Computed values

1. monoclinic HfO2 in P21/c, C on O's site, on the O site with 3 Hf neighbours at a mean 2.08 Å, net spin 0 μB at charge +4 and 1 μB at charge +3, in a metastable form at charge +3: hybrid DFT (HSE06) (remark: it has rearranged away from the named sites; the host also self-traps holes; such energies were too low in their lab check) vertical transition energy for radiative hole capture, initial charge state +3 1.46 eV, Franck-Condon photoionization energy for hole release from charge +4 4.12 eV
2. hexagonal GaN, V_N-Sn_Ga, spin state with total moment 1 μB for defect charge +1 and 0 μB for defect charge 0: HISS (remark: such values missed their lab check) vertical emission energy for radiative electron capture at charge state +1 0.06 eV, vertical photoionization energy for electron emission from charge state 0 1.84 eV, vertical transition energy for radiative hole capture, initial charge state 0 2.22 eV, Franck-Condon photoionization energy for hole release from charge +1 3.99 eV
3. 4H-SiC in P63mc, B on Si's site, on the hexagonal site of Si, net spin 1 μB at charge 0 and 0 μB at charge -1: DD-r²SCAN (remark: such values missed their lab check) vertical emission energy for radiative electron capture at charge state 0 1.76 eV, Franck-Condon photoionization energy for hole release from charge 0 1.74 eV
4. beta-Si3N4 in P63/m, interstitial N, net spin 1 μB at charge 0 and 0 μB at charge -1, in a metastable form at charge -1: DD-r²SCAN (remark: such values missed their lab check) vertical emission energy for radiative electron capture at charge state 0 2.48 eV, vertical photoionization energy for electron emission from charge state -1 4.54 eV, vertical transition energy for radiative hole capture, initial charge state -1 2.41 eV, Franck-Condon photoionization energy for hole release from charge 0 4.47 eV
5. diamond cubic Si in Fd-3m, Cl_i-Sb_Si, net magnetization 1 μB (q = +1), 0 μB (q = 0), metastable geometry for q = +1: DFT (r2SCAN) (remark: it has rearranged away from the named sites; one charge is never the lowest (negative U); the pair isn't bound at some charges; such energies were too low in their lab check) vertical emission energy for radiative electron capture at charge state +1 0.42 eV, vertical photoionization energy for electron emission from charge state 0 0.69 eV, vertical transition energy for radiative hole capture, initial charge state 0 0.09 eV, Franck-Condon photoionization energy for hole release from charge +1 0.36 eV
6. beta-gallium(III) oxide, technetium substitutional on gallium, on the Ga site with 6 O neighbours at a mean 2.00 Å, net spin 1 μB at charge +3 and 2 μB at charge +2, in a metastable form at charge +3: HISS (remark: such values missed their lab check) vertical emission energy for radiative electron capture at charge state +3 3.84 eV
7. alpha-quartz SiO2, V_O-As_Si, spin state with total moment 1 μB for defect charge 0 and 0 μB for defect charge -1: hybrid DFT (HSE06) (remark: such energies were too low in their lab check) vertical emission energy for radiative electron capture at charge state 0 0.84 eV, vertical photoionization energy for electron emission from charge state -1 3.97 eV, vertical transition energy for radiative hole capture, initial charge state -1 3.85 eV, Franck-Condon photoionization energy for hole release from charge 0 6.98 eV